## Ag₂BaS₂(0001) deposited on Sr₃GaN₃(0001)
r2SCAN+rVV10 with HSE06 band edges results
valence offset (film less substrate): -0.447 eV
conduction offset (film less substrate): 0.118 eV

## P63/mmc WSe2(0001) on P-3m1 SrZn2As2(0001)
r2SCAN+rVV10 with HSE06 band edges results
valence offset (film less substrate): -0.470 eV
conduction offset (film less substrate): -0.142 eV

## Pd₁₃Te₃(110) grown on CdZnTe₂(100) [zincblende (110)]
r2SCAN+rVV10 results
remark: this method failed a lab check: work of separation
work of separation: 1.48 J/m²

## MoP(101̄0) grown on triclinic HfZrO₄(001) [baddeleyite (001)]
r2SCAN+rVV10 results
shortest distance across: 1.63 Å
interface dipole: 0.519 eV

## ScPdSb(110) deposited on GaAs(110)
r2SCAN+rVV10 with HSE06 band edges results
valence offset (film less substrate): 0.729 eV
conduction offset (film less substrate): -0.177 eV

## Fm-3m Co2MnGe(110) on R-3m CuCrO2(01-12)
r2SCAN+rVV10 with HSE06 band edges results
remark: this method failed a lab check: a barrier's change between two metals on one substrate
electron barrier: 1.86 eV
hole barrier: 1.40 eV

## SnSe(010) [Cmcm] deposited on SrIn₂P₂(0001), lattice match 2
r2SCAN+rVV10 with HSE06 band edges results
valence offset (film less substrate): -0.317 eV
conduction offset (film less substrate): -0.830 eV

## lithium niobate-type LiTaO₃(101̄0) covered by In(101)
r2SCAN+rVV10 with HSE06 band edges results
electron barrier: 1.16 eV